{"compound": "Ru2PbSrO6", "space_group": "#44", "method": "r2SCAN+rVV10", "density of states within about 0.4 eV of the Fermi energy [states/eV per atom]": 0.319, "spin polarization near EF [%]": -75.82, "maximum site-projected spin moment [μB]": 1.128}
{"compound": "cubic SnK2Br6", "space_group": "#225", "system": "(110) biaxial strain, ε∥ = -1.5%, ε⊥ = 0", "method": "PBE", "computed bandgap energy [eV]": 1.14}
{"compound": "NbTaN2", "space_group": "#12", "system": "uniaxial strain ε = -0.8% along [100]", "method": "PBE", "density of states within about 0.2 eV of the Fermi energy [states/eV per atom]": 0.358, "strain energy Es [meV/atom]": 0.638, "uniaxial stress (+ tensile, − compressive) [GPa]": -2.232}
{"compound": "SnZrSr2O6", "space_group": "#99", "method": "rigid-ion Morse (force field)", "min. optical phonon freq. at Γ (imag. as negative) [cm⁻¹]": 81.06}